Computed values

We ran r2SCAN meta-GGA on InAl3PAsSb2 (space group Cm, #8) and found that its mean interatomic distance between indium and its 4 nearest neighbouring atoms is 2.690 Å and its mean interatomic distance between aluminum and its 4 nearest neighbouring atoms is 2.561 Å.
We ran DFT-LDA on Ga2In5P7 (space group R3m, #160) and found that its calculated E_g^dir is 0.510 eV.
When Cu2SrGe (space group R-3m, #166) is calculated with MACE-MPA-0 (machine-learned potential), the atomic volume is 21.1 Å^3/atom.
When La2NaC3O9F (space group P-6m2, #187) is calculated with r2SCAN meta-GGA, the calculated E_gap is 4.27 eV.